Computed values

[r2SCAN+rVV10] wurtzite ZnO with Cd on 25% of the cation sites, (0001) film at +3% biaxial strain, one quasi-random Zn36Cd12O48 cell: mean Born effective charge of zinc at right angles to the c axis = 2.18 e, mean transverse (Born) effective charge Z*_T of Zn for displacement and polarization along c = 2.13 e, mean Born effective charge of cadmium at right angles to the c axis = 2.24 e, mean transverse (Born) effective charge Z*_T of Cd for displacement and polarization along c = 2.28 e, mean Born effective charge of oxygen at right angles to the c axis = -2.20 e, mean transverse (Born) effective charge Z*_T of O for displacement and polarization along c = -2.17 e
[r2SCAN+rVV10] wurtzite ZnO with 33.3% Mg on the cation sublattice, (0001) film at +3% biaxial strain, one quasi-random Zn32Mg16O48 cell: mean Born effective charge of zinc at right angles to the c axis = 2.05 e, mean transverse (Born) effective charge Z*_T of Zn for displacement and polarization along c = 2.06 e, mean Born effective charge of magnesium at right angles to the c axis = 1.88 e, mean transverse (Born) effective charge Z*_T of Mg for displacement and polarization along c = 2.03 e, mean Born effective charge of oxygen at right angles to the c axis = -2.00 e, mean transverse (Born) effective charge Z*_T of O for displacement and polarization along c = -2.05 e
[r2SCAN+rVV10] wurtzite ZnO with 33.3% Be on the cation sublattice, stress-free, one quasi-random Zn32Be16O48 cell: mean Born effective charge of zinc at right angles to the c axis = 2.02 e, mean transverse (Born) effective charge Z*_T of Zn for displacement and polarization along c = 2.10 e, mean Born effective charge of beryllium at right angles to the c axis = 1.92 e, mean transverse (Born) effective charge Z*_T of Be for displacement and polarization along c = 1.96 e, mean Born effective charge of oxygen at right angles to the c axis = -1.99 e, mean transverse (Born) effective charge Z*_T of O for displacement and polarization along c = -2.05 e
[r2SCAN+rVV10] wurtzite Zn0.67Mg0.33O with 16.7% Be on the cation sublattice, stress-free, one quasi-random Zn24Mg16Be8O48 cell: mean Born effective charge of zinc at right angles to the c axis = 1.98 e, mean transverse (Born) effective charge Z*_T of Zn for displacement and polarization along c = 2.05 e, mean Born effective charge of magnesium at right angles to the c axis = 1.89 e, mean transverse (Born) effective charge Z*_T of Mg for displacement and polarization along c = 1.97 e, mean Born effective charge of beryllium at right angles to the c axis = 1.92 e, mean transverse (Born) effective charge Z*_T of Be for displacement and polarization along c = 1.93 e
[r2SCAN+rVV10] wurtzite Zn0.67Mg0.33O with Hf on 4.17% of the cation sites and compensating vacancies on 4.17% of the cation sites, stress-free, one quasi-random Zn28Mg16Hf2O48 cell: mean Born effective charge of zinc at right angles to the c axis = 2.01 e, mean transverse (Born) effective charge Z*_T of Zn for displacement and polarization along c = 2.06 e, mean Born effective charge of magnesium at right angles to the c axis = 1.89 e, mean transverse (Born) effective charge Z*_T of Mg for displacement and polarization along c = 2.04 e, mean Born effective charge of hafnium at right angles to the c axis = 3.77 e, mean transverse (Born) effective charge Z*_T of Hf for displacement and polarization along c = 4.62 e
[r2SCAN+rVV10] wurtzite ZnO with 16.7% Mg on the cation sublattice, (0001) film at +1% biaxial strain, one quasi-random Zn40Mg8O48 cell: mean Born effective charge of zinc at right angles to the c axis = 2.06 e, mean transverse (Born) effective charge Z*_T of Zn for displacement and polarization along c = 2.09 e, mean Born effective charge of magnesium at right angles to the c axis = 1.90 e, mean transverse (Born) effective charge Z*_T of Mg for displacement and polarization along c = 1.99 e, mean Born effective charge of oxygen at right angles to the c axis = -2.04 e, mean transverse (Born) effective charge Z*_T of O for displacement and polarization along c = -2.08 e
[r2SCAN+rVV10] wurtzite ZnO with Al on 12.5% of the cation sites and compensating vacancies on 6.25% of the cation sites, stress-free, one quasi-random Zn39Al6O48 cell: mean Born effective charge of zinc at right angles to the c axis = 2.05 e, mean transverse (Born) effective charge Z*_T of Zn for displacement and polarization along c = 2.09 e, mean Born effective charge of aluminum at right angles to the c axis = 2.65 e, mean transverse (Born) effective charge Z*_T of Al for displacement and polarization along c = 2.78 e, mean Born effective charge of oxygen at right angles to the c axis = -2.00 e, mean transverse (Born) effective charge Z*_T of O for displacement and polarization along c = -2.05 e
[r2SCAN+rVV10] Zn-doped monoclinic ZrO2 (P21/c) with Zn on 3.12% of cation sites and charge-compensating vacancies on 1.56% of O sites, clamped to the polar phase's (001) plane at -2% biaxial strain, in its own lowest orientation, one quasi-random Zr31ZnO63 cell: average Born effective charge of Zn = 2.47 e, average Born effective charge of Zr = 5.29 e, average Born effective charge of O = -2.64 e
[r2SCAN+rVV10] Pca2₁ Hf0.5Zr0.5O2 with 6.25% Zn on cation sites, compensated by vacancies on 3.12% of O sites, stress-free, one quasi-random Hf15Zr15Zn2O62 cell: average Born effective charge of Zn = 2.43 e, average Born effective charge of Hf = 5.19 e, average Born effective charge of Zr = 5.30 e, average Born effective charge of O = -2.61 e
[r2SCAN+rVV10] monoclinic (P21/c) Hf0.5Zr0.5O2 with Zn on 3.12% of the cation sites and compensating vacancies on 1.56% of the O sites, clamped to the polar phase's (111) plane at 0% biaxial strain, in its own lowest orientation, one quasi-random Zr16Hf15ZnO63 cell (remark: the monoclinic phase is strongly distorted): average Born effective charge of Zn = 2.45 e, average Born effective charge of Hf = 5.22 e, average Born effective charge of Zr = 5.28 e, average Born effective charge of O = -2.62 e